Simulation summary

We ran r2SCAN on Mg₄AlSn (#123) and found that its N_3p(E_F) of Al in states/(eV·Al atom) is 1.16, its N_5s(E_F) of Sn in states/(eV·Sn atom) is 0.012 and its N_5p(E_F) of Sn in states/(eV·Sn atom) is 0.52.
When Mg5Zr (P-1) is calculated with r2SCAN, the N_4d(E_F) of Zr in states/(eV·Zr atom) is 1.75.
We ran r2SCAN+rVV10 on C₁₀H₈BiCl₃N₂ (#2) and found that its elastic modulus c11 is 47.8 GPa, its elastic modulus c12 is 43.8 GPa, its elastic modulus c13 is 5.7 GPa, its elastic modulus c22 is 52.8 GPa, its elastic modulus c23 is 6.2 GPa and its elastic modulus c33 is 17.8 GPa.
When Pb₂NiUS₅ (#36) is calculated with r2SCAN, the number of electrons in occupied 5f states per U atom is 2.9, the uranium 5f band centre (filled states only, Fermi level at zero) is -1.25 eV, the number of electrons in occupied 3p states per S atom is 4.6 and the sulfur 3p band centre (filled states only, Fermi level at zero) is -3.15 eV.
When La2GaSi (P21/m) is calculated with r2SCAN, the largest local spin moment inside an integration sphere is 0.18 μ_B.
We ran r2SCAN on PtAgAu₄ (#65) and found that its imaginary part of the interband dielectric function at 0.5 eV is 57, its imaginary part of the interband dielectric function at 0.75 eV is 31, its imaginary part of the interband dielectric function at 1 eV is 27, its imaginary part of the interband dielectric function at 1.25 eV is 17, its imaginary part of the interband dielectric function at 1.5 eV is 16 and its imaginary part of the interband dielectric function at 2 eV is 14.
When FeAl2O4 (Imma) is calculated with r2SCAN+U, the electron effective mass is 0.41 m0.
We ran r2SCAN on Zr6Zn23C (Fm-3m) and found that its V/N is 15.0 Å³ per atom.
We ran r2SCAN on Y₃Al₅ (#63) and found that its number of electrons in occupied 4d states per Y atom is 2.2, its yttrium 4d band centre (filled states only, Fermi level at zero) is -1.68 eV, its number of electrons in occupied 3p states per Al atom is 2.2 and its aluminum 3p band centre (filled states only, Fermi level at zero) is -2.42 eV.
We ran r2SCAN+U on Y₂BiPuO₈ (#65) and found that its V/N is 14.5 Å³ per atom.
When Mg₂Rh₃Al₅ (#15) is calculated with r2SCAN, the mean net atomic charge of Mg from Bader analysis is 1.57 e, the mean net atomic charge of Rh from Bader analysis is -3.30 e and the mean net atomic charge of Al from Bader analysis is 1.35 e.
When Mn₂O(PO₄) (#15) is calculated with r2SCAN+U, the elastic modulus c44 is 73.2 GPa, the elastic modulus c55 is 75.7 GPa, the elastic modulus c66 is 72.5 GPa, the elastic modulus c15 is -18.6 GPa, the elastic modulus c25 is -0.4 GPa and the elastic modulus c35 is -25.0 GPa.
When Cs₄CaPb₃F₁₂ (#229) is calculated with HSE06, the theoretical bandgap energy is 4.57 eV.
We ran r2SCAN on LaBiCu₂O₂Te₂ (#99) and found that its V/N is 20.1 Å³ per atom.
When ordered AgTe₀.₅Se₀.₅ (#1) is calculated with r2SCAN+rVV10, the N_4d(E_F) of Ag in states/(eV·Ag atom) is 0.23, the N_5s(E_F) of Te in states/(eV·Te atom) is 0.013, the N_5p(E_F) of Te in states/(eV·Te atom) is 0.55 and the N_4p(E_F) of Se in states/(eV·Se atom) is 0.99.
When Cu2U3S7 (P63) is calculated with r2SCAN, the electron effective mass in the ab plane is 8.0 m0 and the m_e*[001] is 4.5 m0.